Q: What does LAK on r2SCAN geometries give for an O atom (bonded to 2 In and 1 Ga at 1.82 to 2.34 Å) in non-crystalline In-Ga oxide of metal composition In:Ga = 3:1 (defect-free, melt-quenched sample 4) (remark: such values missed their lab check; a learned potential made the glass)?
A: The ¹⁷O quadrupolar coupling constant C_Q is 4.24 MHz.

Task: estimate the r2SCAN+rVV10 result for the etch step *IrF2 + *F → IrF3(g) (the Ir is an adatom, and takes F from the terrace) on Ir(111) with 1.0 F/nm² on the terrace (surface unit cell of 1.02 nm²) (remark: not checked against measurements).
Answer: ΔEr for forming the adsorbed products, before they desorb -0.48 eV

Task: estimate the PBEsol + non-self-consistent spin-orbit coupling on rescaled r2SCAN geometries result for a free-standing 1.11 nm thick (100) film of W (space group Im-3m) (7 atomic layers) (remark: the relaxation wasn't fully converged; functionals differ widely on its moments).
Answer: density of states at the Fermi level 0.874 states/(eV atom)

Task: estimate the DFT (r2SCAN) result for a Ga atom (bonded to 4 O; 3.25 Å from the defect) at an O vacancy holding one H (charge -1; as H on metal; the missing O was bonded to 2 In and 1 Zn; nearest metals In at 2.0 Å, Zn at 2.3 Å, In at 2.5 Å, Ga at 2.8 Å and Ga at 3.4 Å) in amorphous In-Ga-Zn oxide (In:Ga:Zn = 3:2:1) (remark: not checked against measurements; a learned potential made the glass; it may ionize in a larger cell; metals trap two of the electrons, and in HSE06 such forms are almost never as stable as charge +1; without the cell's charged background, about 0.2 eV higher per unit of positive charge; with the core hole its sign may differ).
Answer: initial-state Ga 1s core-level binding energy shift relative to the Ga average in the defect-free film -0.34 eV and initial-state Ga 1s core-level binding energy shift relative to the same atom in the defect-free structure 0.32 eV

Task: estimate the rev-vdW-DF2 result for an ordered monolayer of the carboxylic acid C5H10O2 (R-COOH → RCOO* + ½ H2, R = butyl) on bare Au(111) (5.49 molecules per nm², 2 per cell) (remark: without the herringbone reconstruction).
Answer: N_gauche in the tails 0 per cell, average number of bonds anchoring the adsorbate to the surface 2 per molecule and mean molecule–substrate oxygen–gold bond distance 2.23 Å

Q: What does ωB97M-V/SMD//B3LYP-D4 give for aqueous Ti-O scission with HCl as the etching species (Ti(OH)₂F-OTi(OH)₃ cluster for TiO₂) (3 additional explicit water molecules, 1 M preassociated etchant, incoming ligand binds to the metal first) (remark: this method missed its lab check; the metal has fewer neighbors than in many solids, so may react far more easily than its film; the metal may hold too few waters; ωB97M-V's barriers on metals are below measured ones; forms with a further bridge, which can be much lower, were left out)?
A: The ΔG‡ at 25 °C (maximum rise in G from the reactants or any prior minimum) is 31.8 kJ/mol and the log10 k (Eyring, per bond, k in s⁻¹, 25 °C, 1 M preassociated etchant) is 7.2.

Task: estimate the PBE0-D3(BJ) result for the gas-phase reaction La(nPr)3 → La(nPr)2 + nPr (remark: not checked against measurements).
Answer: ΔH_diss(298 K) of the bond 263.9 kJ/mol and ΔS(298 K, 1 bar) for the reaction 212 J/(mol K)

Q: What does r2SCAN+rVV10 give for Ni adatom on free-standing h-BN monolayer with one 90°-rotated bond (Stone-Wales defect) (at the first-order saddle point of the penetration path) (remark: the atom heals the defect)?
A: The signed height from the midplane of the layer, positive above is 1.29 Å, the atoms-in-molecules (AIM) charge on Ni is 0.25 e, the Hirshfeld magnetic moment of Ni is 0.00 Bohr magnetons, the net spin moment is 0 Bohr magnetons, the nearest-neighbor Ni–B distance is 1.82 Å and the nearest-neighbor Ni–N distance is 1.87 Å.